First-principles data

LDA predicts that PdNi$_3$Ge$_2$Si$_2$ (space group Pm) (remark: doubtful: it includes the strain energy of another functional's geometry) has a formation enthalpy of -0.48 eV atom⁻¹. GGA-PBE predicts that CuAlNBr (space group I212121) (remark: doubtful: it includes the strain energy of another functional's geometry) has a formation enthalpy of -0.53 eV atom⁻¹. GGA-PBEsol predicts that KSrI$_3$ (space group P4/mbm) (remark: doubtful: it includes the strain energy of another functional's geometry) has a formation enthalpy of -1.75 eV atom⁻¹. PET-OMat-S (machine-learned potential) gives SnGeN$_2$ (space group R3m) a formation enthalpy of 0.11 eV atom⁻¹. GGA-PBEsol gives Tl$_2$PbSnF$_6$ (space group P4/mmm) a formation enthalpy of -1.93 eV atom⁻¹. r²SCAN+D3(BJ) predicts that W2S3Te (space group Pmn21) has a formation enthalpy of -0.74 eV atom⁻¹. PET-OMat-S+D3(BJ) (machine-learned potential) predicts that Y$_6$ScGaN$_8$ (space group C2/m) has a formation enthalpy of -1.68 eV atom⁻¹. PBE+U gives Hg$_3$NiF$_8$ (space group Cmcm) a formation enthalpy of -1.84 eV atom⁻¹. GGA-PBE predicts that Sc2InBiO6 (space group Cm) (remark: doubtful: it includes the strain energy of another functional's geometry) has a formation enthalpy of -2.37 eV atom⁻¹. GGA-PBEsol gives Cd2PbSe3 (space group I-4m2) a formation enthalpy of -0.44 eV atom⁻¹. GGA-PBE predicts that ZrSiCSn (space group Pmm2) has a formation enthalpy of 0.32 eV atom⁻¹. r²SCAN gives CoPt2NiAl4 (space group I4mm) (remark: doubtful: it includes the strain energy of another functional's geometry) a formation enthalpy of -0.84 eV atom⁻¹.